Calculated properties

Pd$_{6}$CuAu$_{2}$Zn$_{3}$ [Cmmm, no. 65], at 10 GPa; PET-OMat-S (machine-learned potential) (remark: without LO-TO splitting); top zone-centre optical mode 238 cm^-1
W$_{2}$GaC [P6$_{3}$/mmc, no. 194]; r2SCAN; lattice parameter a 3.059 angstrom; unit cell dimension c 13.07 angstrom; theoretical density 14.09 g/cc; mean NN distance 2.274 angstrom; minimum first-shell distance around C 2.118 angstrom; maximum first-shell C–neighbour separation r$_{max}$ 2.118 angstrom
Pt$_{3}$Ni$_{2}$Au [P4/mmm, no. 123], at 5 GPa; HSE06; net spin moment 0.52 μ_B/atom
RbCdBiBr3Cl3 [P1]; PBE0+SOC; volume 36.8 Å3/atom